Within r²SCAN, AuIn4 in Ccce is found to have an interband ε2 (3 eV) of 6.2 and an interband ε2 (5 eV) of 2.0.
Within r²SCAN, Ti4InGa5 in P4/m, No. 83 is found to have an interband ε2 (3 eV) of 15 and an interband ε2 (5 eV) of 19.
Within r²SCAN, Ba2MgSbO6 in Fm-3m, No. 225 is found to have an interband ε2 (3 eV) of 0.00 and an interband ε2 (5 eV) of 0.55.
LiEu3O4 in Pnma, No. 62 was studied in r²SCAN, where its interband ε2 (0.5 eV) equals 4.8, its interband ε2 (0.75 eV) equals 2.4, its interband ε2 (1 eV) equals 1.3, its interband ε2 (1.25 eV) equals 1.5, its interband ε2 (1.5 eV) equals 1.8 and its interband ε2 (2 eV) equals 2.3.
Within r²SCAN, Hf4Ni3Ir in Pm, No. 6 is found to have an interband ε2 (0.5 eV) of 77, an interband ε2 (0.75 eV) of 50, an interband ε2 (1 eV) of 36, an interband ε2 (1.25 eV) of 28, an interband ε2 (1.5 eV) of 24 and an interband ε2 (2 eV) of 22.
Within r²SCAN, Rh5Zn4Ge in P4/mmm, No. 123 is found to have an interband ε2 (0.5 eV) of 65, an interband ε2 (0.75 eV) of 36, an interband ε2 (1 eV) of 20, an interband ε2 (1.25 eV) of 16, an interband ε2 (1.5 eV) of 17 and an interband ε2 (2 eV) of 16.
Within r²SCAN, Mg2Rh3Ga in P-3m1, No. 164 is found to have an interband ε2 (0.5 eV) of 34, an interband ε2 (0.75 eV) of 22, an interband ε2 (1 eV) of 15, an interband ε2 (1.25 eV) of 13, an interband ε2 (1.5 eV) of 12 and an interband ε2 (2 eV) of 14.
Cu2AgAu2Ga2 in C2/m, No. 12 was studied in r²SCAN, where its interband ε2 (3 eV) equals 9.7 and its interband ε2 (5 eV) equals 5.5.
La2AlSe in Cmcm, No. 63 was studied in r²SCAN+rVV10, where its interband ε2 (3 eV) equals 5.5 and its interband ε2 (5 eV) equals 7.9.
Within r²SCAN, Mg4CuGa in C2/c, No. 15 is found to have an interband ε2 (3 eV) of 7.2 and an interband ε2 (5 eV) of 1.8.
Nb13W3 in Amm2, No. 38 was studied in r²SCAN, where its interband ε2 (0.5 eV) equals 54, its interband ε2 (0.75 eV) equals 18, its interband ε2 (1 eV) equals 12, its interband ε2 (1.25 eV) equals 13, its interband ε2 (1.5 eV) equals 17 and its interband ε2 (2 eV) equals 22.
Within r²SCAN, ScCuZn2 in F-43m, No. 216 is found to have an interband ε2 (0.5 eV) of 16, an interband ε2 (0.75 eV) of 15, an interband ε2 (1 eV) of 28, an interband ε2 (1.25 eV) of 29, an interband ε2 (1.5 eV) of 24 and an interband ε2 (2 eV) of 14.
Within r²SCAN, Y2FeNiC in P4/mmm is found to have an interband ε2 (3 eV) of 10 and an interband ε2 (5 eV) of 5.1.
Within r²SCAN, CaLaMg4 in Imm2, No. 44 is found to have an interband ε2 (3 eV) of 5.8 and an interband ε2 (5 eV) of 4.1.
Within r²SCAN, Ba3Lu2O7 in I4/mmm, No. 139 is found to have an interband ε2 (0.5 eV) of 17, an interband ε2 (0.75 eV) of 14, an interband ε2 (1 eV) of 8.6, an interband ε2 (1.25 eV) of 5.0, an interband ε2 (1.5 eV) of 3.2 and an interband ε2 (2 eV) of 0.82.
La2Mg3Pd2 in C2/m, No. 12 was studied in r²SCAN, where its interband ε2 (3 eV) equals 7.8 and its interband ε2 (5 eV) equals 6.4.
Within r²SCAN, FeCo5 in P-3m1 is found to have an interband ε2 (0.5 eV) of 51, an interband ε2 (0.75 eV) of 27, an interband ε2 (1 eV) of 18, an interband ε2 (1.25 eV) of 9.0, an interband ε2 (1.5 eV) of 7.3 and an interband ε2 (2 eV) of 12.
Ca3Ir2C in C2/c was studied in r²SCAN, where its interband ε2 (3 eV) equals 9.5 and its interband ε2 (5 eV) equals 5.9.
YTaSn in P4/nmm was studied in r²SCAN, where its interband ε2 (0.5 eV) equals 21, its interband ε2 (0.75 eV) equals 16, its interband ε2 (1 eV) equals 16, its interband ε2 (1.25 eV) equals 18, its interband ε2 (1.5 eV) equals 22 and its interband ε2 (2 eV) equals 18.
YMgGa6 in P4/mmm, No. 123 was studied in r²SCAN, where its interband ε2 (0.5 eV) equals 99, its interband ε2 (0.75 eV) equals 83, its interband ε2 (1 eV) equals 53, its interband ε2 (1.25 eV) equals 51, its interband ε2 (1.5 eV) equals 55 and its interband ε2 (2 eV) equals 30.
NpB6 in Pm-3m, No. 221 was studied in r²SCAN, where its interband ε2 (0.5 eV) equals 11, its interband ε2 (0.75 eV) equals 24, its interband ε2 (1 eV) equals 29, its interband ε2 (1.25 eV) equals 30, its interband ε2 (1.5 eV) equals 17 and its interband ε2 (2 eV) equals 13.
Within r²SCAN+rVV10, AuBiSb in C2, No. 5 is found to have an interband ε2 (0.5 eV) of 49, an interband ε2 (0.75 eV) of 40, an interband ε2 (1 eV) of 28, an interband ε2 (1.25 eV) of 29, an interband ε2 (1.5 eV) of 28 and an interband ε2 (2 eV) of 27.
CaCu4As2 in P42/mnm, No. 136 was studied in r²SCAN, where its interband ε2 (0.5 eV) equals 11, its interband ε2 (0.75 eV) equals 9.2, its interband ε2 (1 eV) equals 15, its interband ε2 (1.25 eV) equals 21, its interband ε2 (1.5 eV) equals 14 and its interband ε2 (2 eV) equals 23.
Mg4AgIn5 in P4/mmm, No. 123 was studied in r²SCAN, where its interband ε2 (3 eV) equals 6.5 and its interband ε2 (5 eV) equals 1.4.